BN in F-43m, O on N's site next to Si on B's site, charge +1, spin 1/2, about Cs symmetry, nucleus: B with 4 N at 1.56 to 1.58 Å, 2.44 Å from the atom with the most spin
functional: HSE06 hybrid DFT
remark: this charge is never the stable one; in a test radical the isotropic part was over 25% off the all-electron value
isotropic ¹¹B hyperfine coupling a: 4.93 MHz
axial ¹¹B hyperfine coupling b (A∥ = a + 2b): 0.52 MHz